DFT results

Zr6TiGa2 (space group P-62m) / r²SCAN / formation energy: -0.27 eV atom⁻¹
NbPt5Zn (space group P4/mmm) / r²SCAN / N_4d(EF) of Nb in states/(eV·Nb atom): 0.22 / N_5d(EF) of Pt in states/(eV·Pt atom): 0.34 / N_3d(EF) of Zn in states/(eV·Zn atom): 0.013
C18H18GeSn (space group P-1) / r2SCAN+rVV10 / minimum C–H interatomic distance: 1.08 Å / first-neighbor distance r(C–C): 1.39 Å / minimum Ge–H interatomic distance: 1.52 Å / minimum Sn–C interatomic distance: 2.14 Å
TiCr2P3 (space group Pm) / r²SCAN / magnetic moment: 0.00 μ_B/atom
Sc2W3Ge4 (space group P21/c) / r²SCAN / formation energy: -0.35 eV atom⁻¹
Bi7Sb (space group Cm) / r2SCAN+rVV10 / number of 6s electrons per bismuth atom in filled states: 1.9 / band center ε_6s − EF of occupied Bi states: -10.91 eV / number of 6p electrons per bismuth atom in filled states: 3.1 / band center ε_6p − EF of occupied Bi states: -2.68 eV / number of 5s electrons per antimony atom in filled states: 1.8 / band center ε_5s − EF of occupied Sb states: -9.08 eV
ScNi8Au3 (space group R3m) / r²SCAN / volume per atom: 12.8 Å3/atom
C7H14ClNO6 (space group P-1) / r2SCAN+rVV10 / elastic modulus c45: 1.0 GPa / elastic modulus c46: -1.3 GPa / elastic modulus c56: 0.2 GPa
BaMg2In (space group P4/nmm) / r²SCAN / In quadrupolar coupling constant CQ (absolute value): 35.1 MHz / highest zero-field quadrupole resonance frequency of the In nuclei: 5.85 MHz
Sc3Cu2Ag (space group P4/mmm) / r²SCAN / resistivity–mean free path product along the worst axis: 12.5 ×10⁻¹⁶ Ω m²
YCo2Ga (space group Pmma) / r²SCAN / number of 4d electrons per yttrium atom in filled states: 2.2 / band center ε_4d − EF of occupied Y states: -2.55 eV / number of 3d electrons per cobalt atom in filled states: 7.7 / band center ε_3d − EF of occupied Co states: -2.82 eV / number of 4s electrons per gallium atom in filled states: 1.2 / band center ε_4s − EF of occupied Ga states: -6.87 eV
Pt2CuGe4 (space group R-3m) / r²SCAN / L* (CIELAB colour): 81 / a*: 6 / CIELAB b*: -1 / C* (CIELAB color): 6